DFT results

Compound & Space group & System & Theory & Remark & Result \\
\hline
a-HfO$_2$/a-SiO$_2$ stack & - & O atom (bonded to 1 Si at 1.66 Å and 2 Hf at 2.01 to 2.36 Å; 5.2 Å from the defect's centre; 1.1 Å into the amorphous HfO2 from the interface) at an O vacancy with added H (charge +3; 0.9 Å into the amorphous HfO2 from the interface) in a stack & HSE06 ΔSCF & atoms' shifts narrowly missed their lab check; one small model of the interface; includes a wider rearrangement of the stack; atoms move off their sites; the passivant doesn't stay bonded at the defect & O 1s core-level shift relative to the same atom in the defect-free structure 1.30 eV \\
amorphous Ga-Zn oxide (Ga:Zn = 1:2) & - & O atom (of those within 4 Å) whose 1s level changes most at an O vacancy holding one H (charge +1) & LAK ΔSCF on r2SCAN geometries & not checked against measurements; a learned potential made the glass; without the cell's charged background, about 0.2 eV higher per unit of positive charge; some sites include a lasting rearrangement of the glass & ΔE$_B$(O 1s) relative to the O average in the defect-free film (mean of 21 sites) 0.20 eV; O 1s binding energy minus its mean over O atoms in the defect-free film, lowest of 21 sites -0.63 eV; highest O 1s core-level shift among 21 sites, relative to the mean O 1s binding energy of the defect-free film 0.94 eV; O 1s core-level shift (CLS) from the mean O 1s binding energy of the defect-free film, averaged over the 5 sites with 1 Ga and 2 Zn nearest neighbours -0.02 eV; O 1s core-level shift (CLS) from the mean O 1s binding energy of the defect-free film, averaged over the 10 sites with 1 Ga and 3 Zn nearest neighbours 0.22 eV \\
clean C54-TiSi$_2$(001) & - & O atom (bonded to C, and to Ti of the surface) of intact adsorbed Mo(CO)6, adsorbed at a surface density of 0.64 × 10¹⁴ per cm² & PBEsol ΔSCF on r2SCAN+rVV10 geometries & not checked against measurements; the thin slab distorts; the surface is metastable, as it has a lower form; at best metastable, as a reacted form is lower & core-level shift (CLS) of O 1s, after addition of the surface's pre-adsorption work function, with respect to O bound to C in the free hexacarbonylmolybdenum(0) molecule -3.53 eV \\
a-Al$_2$O$_3$ between two TiN(001) contacts (5.2 extra O/nm²) & - & added O atom (bonded to 6 Ti at 2.17 to 2.21 Å; 4.3 Å into the electrode from the electrode's outer plane) at O on N's site (4.3 Å into the electrode from the electrode's outer plane) in a stack & LAK ΔSCF on r2SCAN geometries & atoms' shifts narrowly missed their lab check; one small model of the interface; the stack has a lower, rebuilt form; the shift's zero is unsure by a few tenths of an eV; includes this model's interface dipole & O 1s XPS chemical shift from the mean binding energy 3–5.5 Å from the metal electrode in defect-free amorphous Al$_2$O$_3$ 0.78 eV \\
hydroxylated hexagonal La2O3(0001), with 10.0 OH per nm² & - & O atom (bonded to H and C, and to La of the surface; donating an H bond to O) of intact adsorbed hexafluoroacetylacetone (enol), coverage 0.83 per nm² & PBEsol ΔSCF on r2SCAN+rVV10 geometries & its lab check passed, but had no case like this; one of several forms of this termination; the surface is metastable, as it has a lower form; the substrate's O line converged slowly; a bond of the surface opens; a little less sure, as it converged slowly & O 1s relative binding energy (substrate line set to zero) 3.86 eV \\
a-ZrO$_2$/a-Al$_2$O$_3$ stack & - & O atom (bonded to 4 Zr at 2.08 to 2.40 Å; 2.6 Å from the defect's centre; 6.0 Å into the amorphous ZrO2 from the interface) at an O vacancy (charge +2; 5.7 Å into the amorphous ZrO2 from the interface) in a stack & HSE06 ΔSCF & atoms' shifts narrowly missed their lab check; one small model of the interface; includes a wider rearrangement of the stack & O 1s core-level shift relative to the same atom in the defect-free structure -0.15 eV \\
bixbyite In$_2$O$_3$(001) capped with amorphous Al$_2$O$_3$ & - & O atom (bonded to 1 H at 0.98 Å and 3 In at 2.27 to 2.30 Å; bonded to the added H; 2.8 Å into the bixbyite In2O3 from the interface) at Hf on In's site with added H (charge +2; 3.6 Å into the bixbyite In2O3 from the interface) in a stack & HSE06 ΔSCF & atoms' shifts narrowly missed their lab check; one small model of the interface & core-level O 1s binding-energy shift (relative to the mean line inside the bixbyite In2O3 without the defect) 2.60 eV \\
clean Ru(0001) & - & O atom (bonded to C; one of 3 alike) of intact adsorbed Cr(CO)6, adsorbed at a surface density of 0.99 × 10¹⁴ per cm² & PBEsol ΔSCF on r2SCAN+rVV10 geometries & not checked against measurements; at best metastable, as a reacted form is lower; a charge-transfer final state, so the main line may lie higher & ΔBE(O 1s) vs. O bonded to C in Cr(CO)$_6$(g) (adsorbate-free surface work function Φ added) -1.95 eV \\
amorphous HfO2 on amorphous InGaZn4O7 & - & O atom (bonded to 1 Zn at 1.95 Å and 2 Hf at 2.05 to 2.16 Å; 4.1 Å from the defect's centre; at the interface) at an O vacancy with added 2 H (charge +4; 1.2 Å into the amorphous InGaZn4O7 from the interface) in a stack & PBEsol ΔSCF on HSE06 geometries & atoms' shifts narrowly missed their lab check; one small model of the interface; includes a wider rearrangement of the stack; the passivant doesn't stay bonded at the defect & core-level O 1s binding-energy shift (relative to the mean line inside the atom's own layer without the defect) -0.22 eV; initial-state part of the O 1s shift (relative to the mean line inside the atom's own layer without the defect) -0.36 eV; final-state (screening) part of the O 1s shift (relative to the mean line inside the atom's own layer without the defect) 0.14 eV \\
indium gallium oxide (amorphous, 1 In per 1 Ga) & - & O atom (neighbours Ga at 1.99 Å (which has 5 O), In at 2.15 Å (5 O), In at 2.18 Å (6 O), In at 2.45 Å (5 O); 2.8 Å from the defect) at an O vacancy (charge +2; the missing O was bonded to 3 In; nearest metals In at 2.7 Å, In at 2.7 Å, Ga at 2.8 Å, In at 2.9 Å and In at 3.2 Å) & r2SCAN ΔSCF & not checked against measurements; a learned potential made the glass; without the cell's charged background, about 0.2 eV higher per unit of positive charge & ΔE$_B$(O 1s) with respect to the pristine-film O average -0.13 eV \\
Hf$_{0.5}$Zr$_{0.5}$O$_2$ (orthorhombic) between two W(001) contacts & - & O atom (bonded to 2 Hf at 2.12 to 2.26 Å and 2 Zr at 2.17 to 2.23 Å; 3.6 Å from the defect's centre; 4.1 Å into the orthorhombic Hf0.5Zr0.5O2 from the electrode's outer plane that the polarization points towards) at interstitial H (1.4 Å outside the electrode's outer plane that the polarization points towards) in a stack & r2SCAN ΔSCF & atoms' shifts narrowly missed their lab check; one small model of the interface & O 1s core-level shift relative to the same atom in the defect-free structure 0.06 eV \\
indium zinc oxide (amorphous, 5 In per 1 Zn) & - & O atom (neighbours In at 2.05 Å (which has 5 O), In at 2.08 Å (5 O), In at 2.09 Å (5 O)), defect-free quenched configuration #4 & r2SCAN ΔSCF & not checked against measurements; a learned potential made the glass & ΔE$_B$(O 1s) with respect to the pristine-film O average 0.24 eV \\
indium zinc oxide (amorphous, 1 In per 3 Zn) & - & O atom (of those within 4 Å) whose 1s level changes most at an O vacancy (charge 0) & r2SCAN ΔSCF & not checked against measurements; a learned potential made the glass; most sites may ionize in a larger cell; some sites aren't minima in HSE06; some sites include a lasting rearrangement of the glass & O 1s core-level shift (CLS) from the mean O 1s binding energy of the defect-free film, averaged over the 11 sites with 1 In and 3 Zn nearest neighbours 0.09 eV; O 1s BE shift vs. the defect-free film's O mean (average of the 7 sites with 4 Zn as bonded neighbors) 0.07 eV \\
gallium zinc oxide (amorphous, 1 Ga per 1 Zn) & - & O atom (neighbours Ga at 1.82 Å (which has 4 O), Zn at 1.89 Å (3 O), Ga at 1.91 Å (4 O); 2.81 Å from the defect) at an O vacancy (charge 0; the missing O was bonded to 2 Ga and 1 Zn; nearest metals Zn at 1.4 Å, Ga at 1.7 Å, Ga at 3.0 Å, Ga at 3.1 Å and Ga at 3.4 Å) & HSE06 ΔSCF on r2SCAN geometries & not checked against measurements; a learned potential made the glass & ΔE$_B$(O 1s) with respect to the pristine-film O average 0.51 eV \\
SiO2 on 4H-SiC(1-100) & - & O atom (bonded to 1 H at 0.96 Å and 1 Si at 1.64 Å with an angle of 114°; bonded to the added H; 1.7 Å into the amorphous SiO2 from the interface) at interstitial H (charge 0; spin moment 1 μB; 1.8 Å into the amorphous SiO2 from the interface) in a stack & HSE06 ΔSCF & atoms' shifts narrowly missed their lab check; one small model of the interface; the mean of any spin-split line; its carriers may lie in a trap of the stack's own; the H stays a proton, with its electrons on the stack's own atoms & ΔE$_B$(O 1s) referenced to the average line position inside the a-SiO$_2$ layer without the defect -0.39 eV \\
α-cristobalite SiO2(101) with 4.9 single silanols per nm² & - & O atom (in C9H17N2O3Zr; bonded to H and O; donating an H bond to O) of the adsorbed product of the step O-Zr(C5H5)(NMe2)2* + O3 → O-Zr(C5H5)(NMe2)(NMeCH2-OOOH)* (earlier: ZrCp(NMe2)3 binds at O-H and loses NMe2 as HNMe2), coverage 0.61 per nm² & PBEsol ΔSCF on r2SCAN+rVV10 geometries & not checked against measurements; the product may have lower forms; less sure, as electrons probably drifted into a level that the hole pulls down & O 1s binding energy shift relative to O bonded to O in gas-phase O$_3$ -2.78 eV \\
HfZrO4 & Pc & N on O's site next to Ta on Hf's site, polar orthorhombic phase, Hf and Zr in alternate (001) planes, charge +2, on the O site with 2 Hf at 2.04 to 2.13 Å and 1 Zr at 2.17 Å, atom: O with 1 N at 1.55 Å, 1 Ta at 1.97 Å and 1 Zr at 2.23 Å, 1.5 Å from the defect & PBEsol ΔSCF on r2SCAN geometries & such values missed their lab check & O 1s XPS chemical shift vs. the equivalent site in the defect-free crystal 2.39 eV; ΔE$_B$(O 1s) relative to the perfect-crystal O site average 2.16 eV \\
rhombohedral perovskite LaAlO$_3$ & - & point defect Sn$_{Al}$, charge -1, atom: O with 1 Al at 1.80 Å, 1 Sn at 2.18 Å and 3 La at 2.28 to 3.23 Å, 2.2 Å from the defect & HSE06 ΔSCF on r2SCAN geometries & such values missed their lab check & O 1s core-level shift relative to the perfect crystal -1.14 eV \\
SiO2 on Si(001) (model 3) & - & O atom (bonded to 2 Si at 1.62 to 1.63 Å with an angle of 143°; 4.3 Å from the defect's centre; 0.6 Å into the amorphous SiO2 from the interface) at a Si vacancy with added 2 H (charge 0; 3.4 Å into the Si from the interface) in a stack & r2SCAN ΔSCF on HSE06 geometries & atoms' shifts narrowly missed their lab check; one small model of the interface & O 1s core-level shift relative to the same atom in the defect-free structure -0.03 eV \\
amorphous mixed oxide of indium, gallium and zinc in the atomic proportions 3:1:1 & - & O atom (of those within 4 Å) whose 1s level changes most at an O vacancy holding one H (charge -1; with two electrons trapped on metals) & r2SCAN ΔSCF & not checked against measurements; a learned potential made the glass; without the cell's charged background, about 0.2 eV higher per unit of positive charge; most sites may ionize in a larger cell; some sites aren't minima in HSE06; some sites include a lasting rearrangement of the glass; most sites are probably less stable than at charge +1 & ΔE$_B$(O 1s) relative to the O average in the defect-free film (mean of 30 sites) -0.41 eV; O 1s binding energy minus its mean over O atoms in the defect-free film, lowest of 30 sites -1.49 eV; highest O 1s core-level shift among 30 sites, relative to the mean O 1s binding energy of the defect-free film 0.58 eV; O 1s core-level shift (CLS) from the mean O 1s binding energy of the defect-free film, averaged over the 3 sites with 2 In and 1 Ga nearest neighbours -0.02 eV; O 1s core-level shift (CLS) from the mean O 1s binding energy of the defect-free film, averaged over the 3 sites with 2 In and 1 Zn nearest neighbours -1.07 eV; O 1s BE shift vs. the defect-free film's O mean (average of the 4 sites with 3 In as bonded neighbors) -0.63 eV \\
hydroxylated anatase TiO2(001), with 4.7 terminal OH per nm² & - & O atom (in C4H8O; bonded to C, and to Ti of the surface; accepting an H bond from O) of reacted butanal (turned into C4H9O2 (with OH from the slab, on Ti)), coverage 0.78 per nm² & HSE06 ΔSCF on r2SCAN+rVV10 geometries & not checked against measurements; the real surface's full reconstruction is left out; other products may be lower & core-level O 1s binding-energy shift (relative to O bonded to C in gaseous butanal) -1.35 eV \\
a-Al$_2$O$_3$/a-SiO$_2$ stack & - & O atom (bonded to 3 Al at 1.78 to 1.92 Å; 2.7 Å from the defect's centre; 0.5 Å into the amorphous Al2O3 from the interface) at interstitial O (charge -2; 0.4 Å into the amorphous SiO2 from the interface) in a stack & HSE06 ΔSCF & atoms' shifts narrowly missed their lab check; one small model of the interface; includes a wider rearrangement of the stack; atoms move off their sites; a lower structure may be missing & ΔE$_B$(O 1s) referenced to the average line position inside the a-Al$_2$O$_3$ layer without the defect -2.23 eV \\
HfO$_2$ on (001) silicon & - & O atom (bonded to 3 Hf at 2.00 to 2.17 Å; 3.5 Å from the defect's centre; 2.9 Å into the amorphous HfO2 from the interface) at an O vacancy with added H (charge +3; 0.5 Å into the amorphous HfO2 from the interface) in a stack & PBEsol ΔSCF on HSE06 geometries & atoms' shifts narrowly missed their lab check; one small model of the interface; includes a wider rearrangement of the stack; atoms move off their sites; the passivant doesn't stay bonded at the defect & O 1s core-level shift relative to the same atom in the defect-free structure 0.90 eV; O 1s initial-state shift referenced to the same atom without the defect 0.83 eV; final-state term of ΔE$_B$(O 1s) relative to the same atom in the defect-free model 0.07 eV \\
indium zinc oxide (amorphous, 2 In per 1 Zn) & - & O atom (neighbours Zn at 1.96 Å (which has 4 O), Zn at 2.00 Å (5 O), In at 2.14 Å (4 O), In at 2.42 Å (6 O)), defect-free quenched configuration #7 & LAK ΔSCF on r2SCAN geometries & not checked against measurements; a learned potential made the glass & ΔE$_B$(O 1s) with respect to the pristine-film O average -0.01 eV \\
clean Mo(110) & - & O atom (bonded to C, and to 2 Mo of the surface; one of 2 alike) of intact adsorbed Cr(CO)6, adsorbed at a surface density of 0.89 × 10¹⁴ per cm² & RPBE ΔSCF on r2SCAN+rVV10 geometries & not checked against measurements & ΔBE(O 1s) vs. O bonded to C in Cr(CO)$_6$(g) (adsorbate-free surface work function Φ added) -3.90 eV \\
monoclinic-phase HfO$_2$(010) between two Pt(111) electrodes & - & O atom (bonded to 3 Hf at 1.99 to 2.16 Å; 2.7 Å from the defect's centre; 4.4 Å into the monoclinic HfO2(010) from the electrode's outer plane) at H on O's site (1.7 Å into the monoclinic HfO2(010) from the electrode's outer plane) in a stack & r2SCAN ΔSCF & atoms' shifts narrowly missed their lab check; one small model of the interface; the shift's zero is unsure by a few tenths of an eV & O 1s core-level shift relative to the mean binding energy 3 to 5.5 Å from the metal in defect-free monoclinic HfO$_2$(010) 0.00 eV \\
amorphous In-Ga-Zn oxide (In:Ga:Zn = 4:1:1) & - & O atom (neighbours Ga at 1.86 Å (which has 3 O), In at 2.01 Å (4 O), In at 2.15 Å (5 O); 2.48 Å from the defect) at an O vacancy holding one H (charge +1; as H on metal; the missing O was bonded to 2 In, 1 Ga and 1 Zn; nearest metals Ga at 1.9 Å, In at 2.3 Å, Zn at 2.5 Å, In at 2.7 Å and In at 3.9 Å) & HSE06 ΔSCF on r2SCAN geometries & not checked against measurements; a learned potential made the glass; without the cell's charged background, about 0.2 eV higher per unit of positive charge & ΔE$_B$(O 1s) with respect to the pristine-film O average 0.55 eV \\
Ga$_2$O$_3$ (amorphous) & - & O atom (neighbours Ga at 1.82 Å (which has 4 O), Ga at 1.87 Å (4 O), Ga at 2.11 Å (6 O)), defect-free quenched configuration #5 & r2SCAN ΔSCF & not checked against measurements; a learned potential made the glass & ΔE$_B$(O 1s) with respect to the pristine-film O average 0.18 eV \\
indium gallium oxide (amorphous, 1 In per 5 Ga) & - & O atom (neighbours Ga at 1.85 Å (which has 4 O), Ga at 1.90 Å (5 O), In at 2.10 Å (6 O); 2.37 Å from the defect) at an O vacancy (charge +2; the missing O was bonded to 1 In and 2 Ga; nearest metals In at 2.3 Å, Ga at 2.5 Å, Ga at 2.9 Å, Ga at 3.1 Å and Ga at 3.3 Å) & LAK ΔSCF on r2SCAN geometries & not checked against measurements; a learned potential made the glass; includes a lasting rearrangement of the glass; without the cell's charged background, about 0.2 eV higher per unit of positive charge & ΔE$_B$(O 1s) with respect to the pristine-film O average -0.07 eV \\
amorphous mixed oxide of indium, gallium and zinc in the atomic proportions 2:1:2 & - & O atom (neighbours Zn at 1.95 Å (which has 4 O), Zn at 2.00 Å (4 O), Zn at 2.05 Å (5 O), In at 2.34 Å (5 O); 2.66 Å from the defect) at an O vacancy holding one H (charge -1; as H on metal; the missing O was bonded to 1 In, 1 Ga and 1 Zn; nearest metals Ga at 1.8 Å, Zn at 1.9 Å, Zn at 2.5 Å, In at 2.7 Å and Ga at 3.6 Å) & HSE06 ΔSCF on r2SCAN geometries & not checked against measurements; a learned potential made the glass; it may ionize in a larger cell; metals trap two of the electrons, and in HSE06 such forms are almost never as stable as charge +1; without the cell's charged background, about 0.2 eV higher per unit of positive charge & ΔE$_B$(O 1s) with respect to the pristine-film O average -0.73 eV \\
clean Ti(0001) & - & O atom (in C2H5O; bonded to C, and to 3 Ti of the surface) of reacted EtOH (split into C2H5O (on Ti) and H (on Ti)), adsorbed at a surface density of 0.84 × 10¹⁴ per cm² & PBEsol ΔSCF on r2SCAN+rVV10 geometries & not checked against measurements; other products may be lower & core-level O 1s binding-energy shift (relative to O bonded to H and C in gaseous EtOH, after adding the adsorbate-free surface's work function) -1.87 eV \\
indium gallium oxide (amorphous, 3 In per 1 Ga) & - & O atom (neighbours Ga at 1.85 Å (which has 4 O), In at 2.14 Å (5 O), In at 2.18 Å (5 O); 2.61 Å from the defect) at an O vacancy (charge 0; the missing O was bonded to 3 In and 1 Ga; nearest metals In at 1.5 Å, In at 2.4 Å, Ga at 2.5 Å, In at 2.6 Å and In at 2.8 Å) & r2SCAN ΔSCF & not checked against measurements; a learned potential made the glass; it may ionize in a larger cell; includes a lasting rearrangement of the glass & ΔE$_B$(O 1s) with respect to the pristine-film O average 0.10 eV \\